gas-phase dissociation AlMe(OSiMe3) → Al(OSiMe3) + CH3 / PBE0-D3(BJ)//ωB97X-D3(BJ) (remark: not checked against measurements) / D_0: 1.47 eV
gas-phase dissociation Al(iBu)3 → Al(iBu)2 + iBu / r2SCAN-D4//ωB97X-D3(BJ) (remark: not checked against measurements) / D_0: 3.09 eV
gas-phase dissociation CuCp(NH3) → CuCp + NH3 / ωB97M-V//ωB97X-D3(BJ) (remark: not checked against measurements) / D_0: 1.41 eV
gas-phase dissociation GaH2(NMe2) → GaH(NMe2) + H / CCSD(T)//ωB97X-D3(BJ) (remark: not checked against measurements) / D_0: 3.51 eV
reaction LiF(g) → Li(g) + F(g) / B2GP-PLYP-D3(BJ)//ωB97X-D3(BJ) (remark: not checked against measurements) / D_0: 5.82 eV
cleavage of the SiF–NCO bond in gas-phase SiF(NCO) / B2GP-PLYP-D3(BJ)//ωB97X-D3(BJ) (remark: not checked against measurements) / D_0: 5.00 eV
gas-phase dissociation GaMe(OAc) → GaMe + OAc / B2GP-PLYP-D3(BJ)//ωB97X-D3(BJ) (remark: not checked against measurements) / D_0: 3.12 eV
gas-phase dissociation GaH2(OtBu) → GaH(OtBu) + H / ωB97M-V//ωB97X-D3(BJ) (remark: not checked against measurements) / D_0: 3.33 eV
gas-phase dissociation HfMe3 → HfMe2 + CH3 / PBE0-D3(BJ)//ωB97X-D3(BJ) (remark: not checked against measurements; the spin-orbit correction may lower a closed shell slightly too much) / D_0: 3.13 eV
gas-phase dissociation SiMe(NEt2) → SiMe + NEt2 / ωB97M-V//ωB97X-D3(BJ) (remark: not checked against measurements) / D_0: 4.01 eV
gas-phase dissociation AlCl2(OEt) → AlCl(OEt) + Cl / CCSD(T)//ωB97X-D3(BJ) (remark: not checked against measurements) / D_0: 5.04 eV
the gas-phase dissociation SiCl(NMe2) → SiCl + NMe2 / CCSD(T)//ωB97X-D3(BJ) (remark: not checked against measurements) / D_0: 4.09 eV
gas-phase dissociation MeNHNH2 → NH2NHCH2 + H, parent molecule: methylhydrazine / r2SCAN-D4//ωB97X-D3(BJ) (remark: not checked against measurements) / D_0: 3.71 eV
the gas-phase dissociation IrCl2Br → IrClBr + Cl / ωB97M-V//ωB97X-D3(BJ) (remark: not checked against measurements) / D_0: 2.41 eV
the gas-phase dissociation AlH3(NCMe) → AlH2(NCMe) + H, NCMe: acetonitrile / r2SCAN-D4//ωB97X-D3(BJ) (remark: not checked against measurements) / D_0: 3.15 eV
the gas-phase dissociation SiF3(NiPr2) → SiF2(NiPr2) + F / B2GP-PLYP-D3(BJ)//ωB97X-D3(BJ) (remark: not checked against measurements) / D_0: 6.95 eV
splitting of a free WF2Cl2 molecule into neutral WFCl2 and F fragments / PBE0-D3(BJ)//ωB97X-D3(BJ) (remark: not checked against measurements) / D_0: 4.92 eV
the gas-phase dissociation SeO2Br2 → SeOBr2 + O / CCSD(T)//ωB97X-D3(BJ) (remark: not checked against measurements) / D_0: 2.33 eV
cleavage of the Co(CO)–SiH3 bond in gas-phase Co(SiH3)(CO) / PBE0-D3(BJ)//ωB97X-D3(BJ) (remark: not checked against measurements) / D_0: 2.74 eV
splitting of a free GaHCl molecule into neutral GaCl and H fragments / B2GP-PLYP-D3(BJ)//ωB97X-D3(BJ) (remark: not checked against measurements) / D_0: 0.90 eV
gas-phase dissociation SiH3(iPr) → SiH3 + iPr / CCSD(T)//ωB97X-D3(BJ) (remark: not checked against measurements) / D_0: 3.44 eV
the gas-phase dissociation AlBr3(py) → AlBr2(py) + Br, py: pyridine / r2SCAN-D4//ωB97X-D3(BJ) (remark: not checked against measurements) / D_0: 4.46 eV
the gas-phase dissociation C2F5CH=CH2 → CF3CF2CHCH + H, parent molecule: 3,3,4,4,4-pentafluoro-1-butene / B2GP-PLYP-D3(BJ)//ωB97X-D3(BJ) (remark: not checked against measurements) / D_0: 4.74 eV
gas-phase dissociation InMe(NH3) → InMe + NH3 / PBE0-D3(BJ)//ωB97X-D3(BJ) (remark: not checked against measurements) / D_0: 0.34 eV